Calculated properties

| Formula | System | Method | Remark | Core-level Ru 3d5/2 binding energy (from the Fermi level, calibrated to one measured line) [eV] | Core-level Ru 3d5/2 binding-energy shift (relative to the substrate's own line) [eV] |
|---|---|---|---|---|---|
| clean (0001) surface of ruthenium | surface Ru atom (bonded to 9 Ru, and to O and C of the adsorbate; level with the adsorbate-free surface's top heavy atom; one of 4 alike) beside intact adsorbed dicobalt hexacarbonyl tert-butylacetylene, adsorbate coverage of 0.63 per nm² | PBEsol ΔSCF on r2SCAN+rVV10 geometries | its lab check passed, but had no case like this; partly dissociated, with a bond stretched by over 18% | 279.89 | -0.10 |